Computed values

Within r2SCAN, Li4VO4 (Cmcm, orthorhombic) is found to have a largest spin moment on one atom of 0.930 μB.
Within LDA, Zr2SeTe3 (P3m1, trigonal) is found to have a density of states within about 0.4 eV of the Fermi level of 0.474 states/eV per atom.